Computed values

A defect pair of an arsenic vacancy and gallium-site silicon in gallium monoarsenide (net spin 0 μB at charge 0 and 1 μB at charge -1) was studied in HSE06 + one-dimensional multiphonon theory (remark: the same atoms are lower as another defect; one vibration describes it poorly; such values missed their lab check badly, and real capture can be far faster), where its direct multiphonon capture cross-section at 300 K (electron capture at charge 0) equals 5.2e-16 cm², its direct multiphonon capture cross-section at 150 K (electron capture at charge 0) equals 2.6e-16 cm², its direct multiphonon capture cross-section at 450 K (electron capture at charge 0) equals 5.6e-16 cm², its direct multiphonon capture coefficient at 300 K (electron capture at charge 0) equals 2.5e-08 cm³/s and its activation energy of the capture cross-section near 300 K (electron capture at charge 0) equals 0.01 eV.

Within scalar-relativistic MP2, a two-atom system of uncharged Ge and Ru in free space (lowest electronic state found, relative to the separate atoms) (remark: not checked against measurements) is found to have an interaction energy (1.8 Å apart) of -2.222 eV and an interaction energy (2 Å apart) of -4.064 eV.

Within r2SCAN+rVV10, ferroelectric orthorhombic (Pca2_1) HfO2 with 3.12% uncompensated oxygen vacancies (per O site) (stress-free, Hf32O62 cell, uniform polarization reversal through the tetragonal structure) (remark: not checked against measurements) is found to have a switching barrier of 80.4 meV per formula unit, an energy of the reversed state relative to the start, with the dopants left in place of 0.0 meV per formula unit and a spontaneous polarization (half the charge switched along c) of 55.3 μC/cm².

Within harmonic transition-state theory on r2SCAN+rVV10//rev-vdW-DF2, the bond scission of adsorbed AlCl3 that gives AlCl2* and Cl* on tungsten (110) (remark: the same calculation in rev-vdW-DF2 missed its lab check on barriers; it probably has a faster way to split) is found to have a log10 of the forward rate constant in s⁻¹ (200 °C) of 12.2, a log10 of the forward rate constant in s⁻¹ (300 °C) of 12.3, a log10 of the forward rate constant in s⁻¹ (400 °C) of 12.4 and a log10 of the reaction probability per collision from the gas (300 °C) of 0.0.

A Ga atom (bonded to 4 O at 1.85 to 1.88 Å) (the higher in coupling of 2 such) in amorphous Ga2O3 (defect-free, quenched sample 4) was studied in HSE06 on r2SCAN geometries (remark: such values missed their lab check; a learned potential made the glass), where its quadrupole coupling C_Q of ⁷¹Ga equals 36.0 MHz.

A surface Ta atom (bonded to 5 N, and to 2 C of the adsorbate; 0.6 Å below the adsorbate-free surface's top heavy atom; one of 2 alike) beside intact adsorbed pyridine on bare, distorted (100) surface of cubic TaN (coverage 0.65 per nm²) was studied in RPBE ΔSCF on r2SCAN+rVV10 geometries (remark: its lab check passed, but had no case like this; the thin slab distorts; the surface is metastable, as it has a lower form; the slab is probably too thin, so it may be 0.4 eV off), where its core-level Ta 4f7/2 binding-energy shift (relative to the substrate's own line) equals -0.15 eV.

Within PBEsol, the band of the Ge-Si stretch of SiH3 bonded to Ge (2 modes per cell) at the reacting site after the step Si2H6(g) → SiH3* + SiH3* (at the two atoms of one dimer (bare Ge and bare Ge)) on otherwise H-covered Ge(001)-2×1 (2.6 nm² cell) (remark: the product may have lower forms) is found to have a harmonic wavenumber (intensity-weighted mean) of 337 cm-1.

P21/c HfO2 with 3.12% of the cations replaced by Ni, charge-balanced by O vacancies at 1.56% site concentration (stress-free, one quasi-random Hf31NiO63 cell) was studied in r2SCAN+rVV10 (remark: not checked against measurements), where its shortest edge of the pseudocubic cell equals 5.093 Å, its middle edge of the pseudocubic cell equals 5.170 Å and its longest edge of the pseudocubic cell equals 5.266 Å.

A Zn atom (bonded to 4 O; 3.71 Å from the defect) at interstitial H (charge -1; as H on metal; nearest metals Zn at 1.6 Å, Ga at 2.6 Å, Ga at 2.7 Å, Ga at 3.1 Å and Ga at 3.1 Å) in amorphous 2:3:1 indium-gallium-zinc oxide was studied in r2SCAN (remark: such values missed their lab check; a learned potential made the glass; usually not the lowest form at this charge), where its quadrupole coupling C_Q of ⁶⁷Zn equals 23.3 MHz and its field-gradient asymmetry η equals 0.64.

the gas-phase reaction ZnH(NEtMe) → ZnH(NHMe) + C2H4 was studied in transition-state theory on CCSD(T)//PBE0-D3(BJ) (remark: not checked against measurements), where its log10 of the high-pressure rate constant in s⁻¹ (200 °C) equals -16.5, its log10 of the high-pressure rate constant in s⁻¹ (300 °C) equals -11.3 and its log10 of the high-pressure rate constant in s⁻¹ (400 °C) equals -7.6.

Within transition-state theory on CCSD(T)//PBE0-D3(BJ), the gas-phase reaction PbH2 → Pb + H2 (remark: not checked against measurements; the products need a change of spin) is found to have a log10 of the high-pressure rate constant in s⁻¹ (200 °C) of 2.9, a log10 of the high-pressure rate constant in s⁻¹ (300 °C) of 4.7 and a log10 of the high-pressure rate constant in s⁻¹ (400 °C) of 6.0.

Within rev-vdW-DF2, SiH3-covered Si-terminated tetragonal WSi2(112) (1.24 nm² cell) (remark: not checked against measurements; at best metastable in rev-vdW-DF2) is found to have a mean formation energy per adsorbate (0.8 per nm², against SiH4(g) and H2(g)) of -0.83 eV.

the reaction MoCp(CO)2(NO)* → Mo(CO)2(NO)* + (Cp)* on Mo(110) precovered with 11.4 H per nm² (1.75 nm² cell) was studied in harmonic transition-state theory on optB88-vdW//rev-vdW-DF2 (remark: the same calculation in rev-vdW-DF2 missed its lab check on clean surfaces' barriers; an adsorbed state may be short-lived; DFT didn't follow the whole path; may be too fast, as any rise to the separated fragments isn't counted), where its log10 of the forward rate constant in s⁻¹ (200 °C) equals -31.3, its log10 of the forward rate constant in s⁻¹ (300 °C) equals -23.5 and its log10 of the forward rate constant in s⁻¹ (400 °C) equals -17.9.

Within r2SCAN, substitutional Nb on the Ru site at the maximum of the generalized stacking fault energy (GSFE) curve for 1/3[-12-10] slip on the (10-10) plane in elemental ruthenium (P6_3/mmc, no. 194) is found to have a Bader charge of Nb (on the site nearest the fault plane) of 1.33 e, a distance from Nb to its nearest atom (on the site nearest the fault plane) of 2.544 Å, a Bader charge of Nb (far from the fault) of 1.31 e, a distance from Nb to its nearest atom (far from the fault) of 2.671 Å and a relaxation volume (far from the fault) of 4.1 Å³.

A suspended (0001)-oriented film, 1.75 nm in thickness, of molybdenum monophosphide (P-6m2, no. 187) (11 atomic layers, both faces Mo-terminated, with 5.5 N atoms/nm² adsorbed in an ordered layer on the top face, 300 K, current along [1-100]) was studied in r2SCAN (remark: not checked against measurements), where its ballistic conductance per width (Fermi level shifted by -0.2 eV) equals 11.5 G₀/nm, its ballistic conductance per width (Fermi level shifted by -0.1 eV) equals 10.7 G₀/nm, its ballistic conductance per width (Fermi level shifted by +0.1 eV) equals 9.95 G₀/nm and its ballistic conductance per width (Fermi level shifted by +0.2 eV) equals 10.1 G₀/nm.

Nickel-site copper in B31 nickel monosilicide was studied in r2SCAN (remark: not checked against measurements), where its relaxation volume equals 2.3 Å³, its slope of the formation energy with tensile biaxial strain in the (001) plane equals -51 meV/% and its slope of the formation energy with tensile strain under uniaxial stress along [100] equals -5 meV/%.